Computed values

compound	symmetry	functional	average DOS within approximately ±0.4 eV of the Fermi level [states/eV per atom]
Zr6N5O	C2/m	r2SCAN meta-GGA	0.345